DFT results

orthorhombic Sc₂S₃ (Cmc2₁) | HSEsol | calculated electronic band gap: 2.00 eV [measured: Sc2S3 (Fddd): band gap 2.8 eV]
orthorhombic TcReB₄ (Pmm2) | r2SCAN | calculated electronic band gap: 0.00 eV
rhombohedral Pa₇LaO₁₉ (R3m) | r2SCAN | calculated electronic band gap: 2.16 eV
triclinic WO₃ | r2SCAN | calculated electronic band gap: 2.11 eV [measured: band gap 2.6 eV (δ (triclinic), before transition to ε phase near -40 C)]
K2TaSbO6 (P4/mmm) | G0W0 with spin-orbit coupling | calculated electronic band gap: 2.80 eV
tetragonal zircon VBiO₄ | DD-RSH-CAM with spin-orbit coupling | calculated electronic band gap: 4.34 eV
tetragonal PtPd₂S₃ (P4₂/mmc) | HSE06 | calculated electronic band gap: 1.07 eV
trigonal W₆B₂Se₆S₉ (P31m) | r2SCAN+rVV10 | calculated electronic band gap: 0.96 eV
orthorhombic Zn₂MgCaO₄ (Pmn2₁) | r2SCAN | calculated electronic band gap: 2.60 eV
triclinic SnCd₄Ge₂SiAs₈ (P1) | HSE06 | calculated electronic band gap: 0.69 eV
Cs4Hg3ZnIn2Al2Te12 (C2) | HSE06 | calculated electronic band gap: 1.61 eV
monoclinic AuCuAs₂Te₂ (Cc) | HSE06 | calculated electronic band gap: 0.73 eV
monoclinic WSn₃O₆ (C2/c) | HSE06 | calculated electronic band gap: 2.88 eV
orthorhombic Ti₂Tl₆O₆S (Pmmn) | G0W0 with spin-orbit coupling | calculated electronic band gap: 2.43 eV
monoclinic AlBe₂LiS₄ (Pc) | DD-r2SCANH | calculated electronic band gap: 5.67 eV
hexagonal ordered Sn₀.₅Si₀.₅ (P6₃mc) | HSE06 | calculated electronic band gap: 0.71 eV
orthorhombic Zr₃O₄ (Amm2) | PBEsol | calculated electronic band gap: 0.29 eV
Nb3TeIBr3Cl3 (P3m1) | DD-r2SCANH with spin-orbit coupling | calculated electronic band gap: 1.81 eV
orthorhombic V₄CaO₁₁ (Cmcm) | DD-r2SCANH | calculated electronic band gap: 4.97 eV
trigonal PrCa₂As₂Br (P-3m1) | HSE06 (remark: 4f levels left out) | calculated electronic band gap: 0.92 eV
trigonal CdHfP₂ (P3m1) | r2SCANh | calculated electronic band gap: 0.24 eV
Ru4AlSi3 (Im-3m) | r2SCAN | calculated electronic band gap: 0.00 eV
tetragonal Zr₄Hf₃SiO₁₆ (P-42m) | HSE06 | calculated electronic band gap: 5.72 eV
CsRb3(SeH)2I2 (R3m) | HSE06 | calculated electronic band gap: 4.17 eV
triclinic MoSr₃O₆ (P1) | HSE06 | calculated electronic band gap: 3.66 eV
(NO2)B2F7 (C2/c) | HSE06 | calculated electronic band gap: 6.18 eV
trigonal Al₇Ag₆O₁₂ (P-31m) | r2SCAN | calculated electronic band gap: 0.00 eV
PbHfTiSnO6 (R3m) | HSE06 | calculated electronic band gap: 3.15 eV
rhombohedral MgCaP₂Se₆ (R3) | HSE06 | calculated electronic band gap: 3.01 eV
rhombohedral TiCd₂PbO₆ (R3) | HSE06 | calculated electronic band gap: 2.44 eV
B1 YN | TASK | calculated electronic band gap: 1.14 eV [measured: band gap 1.5 eV]
triclinic AgCs₂SbSe₄ (P-1) | HSE06 | calculated electronic band gap: 1.78 eV